Simulation summary

the reaction HCHO* → HCO* + H* on Ir(111) precovered with 1.9 (Cp) per nm², 1.61 nm² cell; optB88-vdW//rev-vdW-DF2 (remark: the same calculation in rev-vdW-DF2 missed its lab check on clean surfaces' barriers; the layer has a lower arrangement that the search missed; the saddle is mainly another motion than the bond's breaking; the clean surface's cell may differ in width; the clean surface's value is doubtful); E$_{TS}$(covered) − E$_{TS}$(clean), both relative to the gas phase -0.01 eV
splitting of surface-bound (CH3)2NNH2 into surface-bound CH3N(CH2)NH2 and H on the rhodium (111) surface already carrying 1.9 ethylcyclopentadienyl ligands per square nanometer, surface cell area 1.57 nm²; RPBE//rev-vdW-DF2 (remark: the clean surface's cell may differ in width); E$_{TS}$(covered) − E$_{TS}$(clean), both relative to the gas phase 0.58 eV